DFT results

Compound, Symmetry, System, Functional, Remark, γ_surf [J m-2], observed
(010)-oriented M-O4TaY surface, -, 16.6 Å thick, MACE-MPA-0+D3(BJ) (machine-learned potential), -, 1.50, -
(010)-oriented orthorhombic Al2AsGaP2 surface, No. 44, 5.9 Å thick, DFT (PBEsol), -, 1.05, -
galena (PbS), Fm-3m, "(110) surface, 6.3 Å film", DFT (PBEsol), -, 0.65, -
B2NP, R3m, "(11-20) surface, 10.1 Å film", PET-OMat-S (machine-learned potential), -, 0.35, -
(110)-oriented tetragonal Al2NiRu surface, No. 123, 8.4 Å thick, DFT (PBEsol), -, 2.19, -
(11-20)-oriented WC-type NTa surface, -, 10.2 Å thick, PET-OMat-S (machine-learned potential), -, 2.58, -
(100)-oriented monoclinic Al5Ga surface, No. 12, 6.0 Å thick, r2SCAN meta-GGA, doubtful: it includes the strain energy of another functional's geometry, 1.08, -
(111)-oriented cubic Tl surface, No. 229, 9.2 Å thick, PET-OMAD-S (machine-learned potential), -, 0.40, Tl (phase not stated): mean surface energy 0.56 J/m² (553 K)